First-principles data

Li6PN in P-3m1, 2 + 2 superlattice by AK13 => mean clamped-ion dielectric constant 5.556, isotropically averaged refractive index n(λ → ∞) 2.357
Sr3La3P3Te2Se in Cm, No. 8 by DFT (r2SCAN) => mean clamped-ion dielectric constant 7.628, isotropically averaged refractive index n(λ → ∞) 2.762
ordered Cd0.25Zn0.75Se0.5Te0.5 in Cm, No. 8 by DFT (PBEsol) (remark: doubtful) => mean clamped-ion dielectric constant 8.293, isotropically averaged refractive index n(λ → ∞) 2.880
trirutile ZnTa2O6 by r2SCAN+D3(BJ) => mean clamped-ion dielectric constant 5.110, isotropically averaged refractive index n(λ → ∞) 2.261, birefringence (n_e − n_o) 0.080